Simulation summary

Calculations on ScNb2Mn3 (#123) (under 8 GPa pressure) with HSE12s (remark: doubtful: the cells may be in different spin or electronic states, so their differences needn't come from the stated change) yield a lowest q = 0 optical phonon frequency ν_opt (minus sign if imaginary) of 91.63 cm⁻¹. With HSE06, we obtain for K4NiP2S8 (P-1) a lowest q = 0 optical phonon frequency ν_opt (minus sign if imaginary) of 37.48 cm⁻¹. Calculations on TiTaCo2Si2 (#38) (ε_biax = -3.6% in the (010) plane, all other strains zero) with PBEsol yield a lowest q = 0 optical phonon frequency ν_opt (minus sign if imaginary) of 121.6 cm⁻¹. With r2SCAN, we obtain for Mg2Zr2Li (#139) a lowest q = 0 optical phonon frequency ν_opt (minus sign if imaginary) of 78.78 cm⁻¹. Calculations on NiGe (P4/nmm) with PET-MAD-S 1.6 (machine-learned potential) yield a lowest q = 0 optical phonon frequency ν_opt (minus sign if imaginary) of 109.1 cm⁻¹. With r2SCAN, we obtain for ordered Lu2TiMg0.5Zn0.5N (#139) (in the Sc4Ti2MgZnN2 lattice) a lowest q = 0 optical phonon frequency ν_opt (minus sign if imaginary) of -36.69 cm⁻¹. With MACE-MPA-0 (machine-learned potential), we obtain for VMnIrNi (#47) (-1% [100] uniaxial strain) a lowest q = 0 optical phonon frequency ν_opt (minus sign if imaginary) of 143.9 cm⁻¹. With r2SCAN, we obtain for ordered Mg0.25Cd0.25Zn0.5Se (#111) a lowest q = 0 optical phonon frequency ν_opt (minus sign if imaginary) of 55.43 cm⁻¹, a directionally averaged lattice thermal conductivity κ_L at room temperature of 7.688 W/m·K, a phonon thermal conductivity perpendicular to the c-axis at room temperature of 7.696 W/m·K, a c-axis component of the lattice thermal conductivity tensor at room temperature of 7.672 W/m·K and a mean phonon thermal conductivity κ_ph at room temperature, excluding phonon-isotope scattering of 7.981 W/m·K. Calculations on Ga6N2P2SbAs (#1) (in the Al6N2P2SbAs lattice) with PBEsol yield a lowest q = 0 optical phonon frequency ν_opt (minus sign if imaginary) of 65.00 cm⁻¹. With LDA+U, we obtain for Ti3TaC (#221) a lowest q = 0 optical phonon frequency ν_opt (minus sign if imaginary) of 172.3 cm⁻¹. With MACE-MPA-0 (machine-learned potential), we obtain for Cd4Zn2SeS3Te2 (#5) (ε_biax = -4.5% in the (001) plane, all other strains zero) a lowest q = 0 optical phonon frequency ν_opt (minus sign if imaginary) of 13.19 cm⁻¹. With BLYP, we obtain for NbCu2 (#139) (in the NbNi2 lattice) a lowest q = 0 optical phonon frequency ν_opt (minus sign if imaginary) of 180.6 cm⁻¹. Calculations on TiZrCu2 (P4mm) (on the lattice of HfZrCu2) with r2SCAN yield a lowest q = 0 optical phonon frequency ν_opt (minus sign if imaginary) of 134.7 cm⁻¹. Calculations on Tb2B (R-3m) with PBEsol yield a lowest q = 0 optical phonon frequency ν_opt (minus sign if imaginary) of 87.00 cm⁻¹. With PBEsol, we obtain for RhPdCuAl (#216) (under 6 GPa pressure) a lowest q = 0 optical phonon frequency ν_opt (minus sign if imaginary) of 189.6 cm⁻¹. With LDA, we obtain for AsP (P-3m1) (remark: doubtful: it relaxed to a cell whose proportions differ from the given one's by over 8%) a lowest q = 0 optical phonon frequency ν_opt (minus sign if imaginary) of 50.71 cm⁻¹. Calculations on GaSiP (#160) with r2SCAN yield a lowest q = 0 optical phonon frequency ν_opt (minus sign if imaginary) of 74.18 cm⁻¹, a directionally averaged lattice thermal conductivity κ_L at room temperature of 57.61 W/m·K, a phonon thermal conductivity perpendicular to the c-axis at room temperature of 63.31 W/m·K, a c-axis component of the lattice thermal conductivity tensor at room temperature of 46.20 W/m·K and a mean phonon thermal conductivity κ_ph at room temperature, excluding phonon-isotope scattering of 60.26 W/m·K. Calculations on ε-FeSi-type NiSi (-2.4% [111] uniaxial strain) with PET-OMat-S (machine-learned potential) yield a lowest q = 0 optical phonon frequency ν_opt (minus sign if imaginary) of 117.0 cm⁻¹. With HSE06, we obtain for ScV2Al4 (#139) a lowest q = 0 optical phonon frequency ν_opt (minus sign if imaginary) of 163.9 cm⁻¹. Calculations on Pb2CdSnSe4 (#160) with PBEsol yield a lowest q = 0 optical phonon frequency ν_opt (minus sign if imaginary) of 44.21 cm⁻¹. With r2SCAN, we obtain for CrCuTe4 (#10) a lowest q = 0 optical phonon frequency ν_opt (minus sign if imaginary) of 50.59 cm⁻¹. Calculations on ordered KBa0.5Sr0.5Sb (#115) with SevenNet-l3i5 (machine-learned potential) yield a lowest q = 0 optical phonon frequency ν_opt (minus sign if imaginary) of 39.13 cm⁻¹. Calculations on 1T-VSe2 (#164) (ε_biax = +1.6% in the (0001) plane, all other strains zero) with rVV10 yield a lowest q = 0 optical phonon frequency ν_opt (minus sign if imaginary) of 128.6 cm⁻¹. With r2SCAN, we obtain for ordered CdSe0.4Te0.6 (#160) a lowest q = 0 optical phonon frequency ν_opt (minus sign if imaginary) of 21.46 cm⁻¹, a directionally averaged lattice thermal conductivity κ_L at room temperature of 4.041 W/m·K, a phonon thermal conductivity perpendicular to the c-axis at room temperature of 4.166 W/m·K, a c-axis component of the lattice thermal conductivity tensor at room temperature of 3.792 W/m·K and a mean phonon thermal conductivity κ_ph at room temperature, excluding phonon-isotope scattering of 4.095 W/m·K.